Formula  System  Functional  Remark  Result
CCCHCC* → CCHCC* + C* on Al/Ru-terminated RuAl(110)  -  RPBE//rev-vdW-DF2  not checked against measurements  reaction energy relative to isolated adsorbed species, without coadsorbate interactions -0.33 eV
the reaction Al(CH3)3F* → Al(CH3)3* + F* on Al-terminated D023-ZrAl3(110)  -  RPBE//rev-vdW-DF2  this method puts whole depositions too far uphill  reaction energy relative to isolated adsorbed species, without coadsorbate interactions -0.12 eV
the reaction HCOOH* → HCOO* + H* on Ir(211) precovered with 1.6 acac per nm²  1.82 nm² cell, acac: acetylacetonate  optB88-vdW//rev-vdW-DF2  not checked against measurements; the layer rearranges into a lower form than its reference; the layer has a lower arrangement that the search missed; the search may have missed a lower arrangement of the layer  reaction energy relative to isolated adsorbed species, without coadsorbate interactions -1.23 eV
amorphous Si3N4 terminated with 4.3 F atoms and 4.3 NH groups per nm²  etch step (*N)2SiF2 + H(g) → (*N)SiHF2 + *N• (H• breaking the Si-N back bond, from the Si side; once the site has reacted with 1 HF), at a site with one Si that starts bonded to F at 1.58, F at 1.58, N at 1.72 and N at 1.74 Å, whose 1.74 Å bond breaks, 1.16 nm² cell  HSE06-D3(BJ)//r2SCAN+rVV10  not checked against measurements; its edge-sharing tetrahedra may be unusually reactive; one patch of a glass that a learned potential made; one site of one small amorphous model; the surface is metastable, as it has a lower form  ΔE_rxn from isolated reactants to product 0.16 eV
CH3NCH* → CH3N* + CH* on Si/Ti-terminated Ti5Si3(0001)  -  rev-vdW-DF2  not checked against measurements; the program warned about an electronic state  reaction energy relative to isolated adsorbed species, without coadsorbate interactions -1.08 eV
the reaction CHCHCCHCCHCH* → CHCHCCHC* + C2H2* on Al/Cu-terminated η2-CuAl(001) (axes b < c < a)  -  rev-vdW-DF2  not checked against measurements  reaction energy relative to isolated adsorbed species, without coadsorbate interactions 1.09 eV
AlN(0001) with H background coverage around the reaction site  reaction Ga(C2H5)3(g) + NH2* → NH(Ga(C2H5)2)* + C2H6(g) (exchange with a surface group; the two bonds swap partners) at a surface Al atom, H on three top atoms in four, a neighbouring Al bears H, 1.00 nm² cell  r2SCAN+rVV10  not checked against measurements; the surface rearranged as it relaxed  E_rxn (separated products vs. separated reactants) -1.33 eV; energy change from separated reactants to products still adsorbed on the surface -2.03 eV; energy required to desorb the gaseous product 0.69 eV
elementary reaction Si2H6* → SiH3SiH2* + H* on the Si-terminated (111) surface of C54-phase TiSi2 at a preadsorbed I coverage of 5.9 nm⁻²  1.36 nm² cell  RPBE//rev-vdW-DF2  not checked against measurements; the surface itself rearranges; the layer rearranges into a higher form than its reference, and a lower one may exist; the layer has a lower arrangement that the search missed  reaction energy relative to isolated adsorbed species, without coadsorbate interactions 0.57 eV
the reaction Al(CH3)2Cl2* + Cu* → Al(CH3)Cl2* + Cu(CH3)* on Al/Cu-terminated θ-CuAl2(101)  -  RPBE//rev-vdW-DF2  this method puts whole depositions too far uphill  reaction energy relative to isolated adsorbed species, without coadsorbate interactions 0.10 eV
elementary step CH3CH2OH* → CH3CHOH* + H* on O-covered Ru(0001) with 9.8 preadsorbed O atoms per nm²  1.02 nm² cell  optB88-vdW//rev-vdW-DF2  not checked against measurements  reaction energy relative to isolated adsorbed species, without coadsorbate interactions 0.90 eV
reaction SiH3OC(CH3)(CHC(CH3)(O))* → SiH2OC(CH3)(CHC(CH3)(O))* + H* on Ni/Si-terminated NiSi(010) (axes b < a < c)  -  optB88-vdW//rev-vdW-DF2  not checked against measurements; a lower, chelated state may have been missed  reaction energy relative to isolated adsorbed species, without coadsorbate interactions -0.66 eV
otherwise Cl-covered Ge(001)-2×1  reaction SnCl2(g) → SnCl2* (addition to dangling bonds; the Sn atom bridges the two sites) at the two atoms of one dimer (bare Ge and bare Ge), 2.56 nm² cell  r2SCAN+rVV10  not checked against measurements  energy of reaction, from isolated reactants to product -1.01 eV